Calculated properties

formula	case	functional	remark	result
P42/nmc tetragonal HfO2 containing 75% zirconium on the metal sites	cell and ions relaxed to zero stress, single Zr24Hf8O64 SQS cell	r2SCAN	not checked against measurements	mean optical permittivity 4.99
dissociation of adsorbed CH3N into adsorbed CH2N and H on the Al/Rh-terminated RhAl(110) surface	-	rev-vdW-DF2	not checked against measurements	reaction energy (each species adsorbed separately) 0.00 eV